compound & space group & system & theory & remark & result \\
\hline
Bi$_{6}$O$_{8}$S & R$\bar{3}$, no. 148 & O vacancy (VO), 6c site at fractional coordinates (0, 0, 0.4), growth optimized for forming this defect & r²SCAN with HSE06 band edges & further charges may be stable; The perfect crystal gains by a distortion that a defect or a carrier set off in another calculation, so it is probably unstable at 0 K, and these numbers are for the undistorted form & formation energy in the +2 charge state with the Fermi level at the valence band maximum -3.44 eV; formation energy in the +1 charge state with the Fermi level at the valence band maximum -1.03 eV; formation energy in the 0 charge state with the Fermi level at the valence band maximum 1.30 eV \\
GeO2 & P3121 & Zr migration by the interstitial mechanism, α-quartz, charge +4 & HSE06 hybrid DFT & - & migration energy (E$_{m}$) parallel to [0 0 1] 1.07 eV \\
tantalum triselenide & P2$_{1}$/m, no. 11 & - & r²SCAN+rVV10 & - & exfoliation energy 24.0 meV Å⁻²; E$_{exfol}$/atom 55 meV/atom; monolayer density of states at the Fermi level 0.15 per eV per atom; work function of the layer 4.56 eV; monolayer thickness excluding van der Waals radii 7.89 angstrom \\
alpha-Al2O3 & R-3c & Mg on Al's site next to Si on Al's site & HSE06 hybrid DFT & - & metastable acceptor level (0/1-) above E$_{v}$ 8.04 eV; metastable acceptor level (0/1-) below E$_{c}$ 0.07 eV; metastable double acceptor level (1-/2-) above E$_{v}$ 6.68 eV; metastable double acceptor level (1-/2-) below E$_{c}$ 1.43 eV \\
Sn$_{4}$PdS$_{3}$ & Pm, no. 6 & - & r²SCAN+rVV10 & - & exfoliation energy 34.7 meV Å⁻²; E$_{exfol}$/atom 69 meV/atom; monolayer density of states at the Fermi level 0.15 per eV per atom; vacuum level difference between the two sides of the monolayer 0.75 eV; monolayer thickness excluding van der Waals radii 8.68 angstrom \\
silver nitrate & R3c, no. 161 & F substituting for O (FO) & HSE06 hybrid DFT & further charges may be stable & transition level (1+/1-) above E$_{v}$ 1.29 eV; transition level (1+/1-) below E$_{c}$ 2.29 eV \\
BiMgBaF & P4/nmm, no. 129 & O substituting for Bi (OBi), optimal growth conditions for forming the defect & r²SCAN+rVV10 with HSE06 band edges & - & formation energy with the Fermi level at midgap 1.85 eV \\
TiSi2-type titanium digermanide & - & dilute Ta dopant & r2SCAN meta-GGA & it replaces Ti; with a chemical potential of -1.33 eV for the replaced atom & solution enthalpy referenced to the pure solute element -0.80 eV \\
(001)-oriented Sn$_{2}$ZnBa surface & Cmcm, no. 63 & terminated by Sn2ZnBa over Sn2ZnBa & r2SCAN meta-GGA & - & surface energy σ 0.58 J/m² \\
GdV$_{0.75}$Ti$_{0.25}$O$_{3}$ & Pnma, no. 62 & chemically disordered alloy & r²SCAN+U & - & mixing enthalpy -9.5 meV/atom; interaction parameter Ω -0.254 eV per shared site; net spin moment m$_{s}$ 1.05 μB/atom; mass per unit volume 7.31 g/cc; deviation from Vegard's law, (V − V$_{Vegard}$)/V$_{Vegard}$ -0.1 % \\
(110)-oriented ZnGd$_{3}$O surface & Pm$\bar{3}$m, no. 221 & terminated by half a plane of Gd over GdZnO & r2SCAN meta-GGA & - & surface energy σ 1.07 J/m² \\
(010)-oriented Ba$_{3}$P$_{4}$ surface & Fdd2, no. 43 & terminated by BaP over BaP$_{2}$, from the bulk band edges & HSE06 hybrid DFT & - & conduction band minimum below the vacuum level 2.19 eV \\